r²SCAN predicts that N on the O site next to Si on the Ga site in β-Ga₂O₃ (C2/m) (defect charge 0, 4-fold O site (O–Ga 1.87–2.07 Å) and 4-fold Ga site (Ga–O 1.84–1.87 Å)) has a q_Bader(O) averaged over 2 atoms 2.1 Å from the defect center of -1.47 e, a Bader charge of one O atom 2.2 Å from the defect center of -1.50 e, a Bader charge of one Ga atom 2.5 Å from the defect center of 1.95 e, a q_Bader(Ga) averaged over 2 atoms 2.6 Å from the defect center of 1.96 e, a q_Bader(O) averaged over 2 atoms 3.0 Å from the defect center of -1.30 e and a q_Bader(O) averaged over 2 atoms 3.1 Å from the defect center of -1.30 e.

r²SCAN predicts that an O atom (bonded to 2 Ga and 1 Zn; 2.56 Å from the defect) at an O vacancy (charge +2; the missing O was bonded to 3 Ga; nearest metals Ga at 2.4 Å, Ga at 2.5 Å, Ga at 2.6 Å, Ga at 2.8 Å and Zn at 3.0 Å) in amorphous Ga-Zn oxide (Ga:Zn = 2:1) (remark: such values missed their lab check; a learned potential made the glass; includes a lasting rearrangement of the glass) has a ¹⁷O quadrupole coupling C_Q (eQV_zz/h) of 5.29 MHz and a quadrupole asymmetry parameter η of 0.32.